First-principles data

Na2YbCdSb2 (space group Pmc21, orthorhombic) by DFT (r2SCAN) → heat of formation -0.73 eV atom⁻¹
SmAu4Hg2 (space group I4/mmm, tetragonal) by DFT (r2SCAN) → heat of formation -0.37 eV atom⁻¹
ZnIn4P4S (space group R3m, rhombohedral) by r²SCAN+rVV10 → heat of formation -0.44 eV atom⁻¹
Pb2MnTiO6 (space group I4mm, tetragonal) by DFT (r2SCAN) → heat of formation -2.10 eV atom⁻¹
FePdPt (space group Imm2, orthorhombic) by DFT (r2SCAN) → heat of formation -0.24 eV atom⁻¹
Sc4Co7Ge6 (space group Im-3m) by DFT (r2SCAN) → heat of formation -0.54 eV atom⁻¹
Th2Ru3Ir3B4 (space group Imm2) by BEEF-vdW → heat of formation -0.64 eV atom⁻¹
CrPS (space group P213, cubic) by DFT (PBE) → heat of formation -0.44 eV atom⁻¹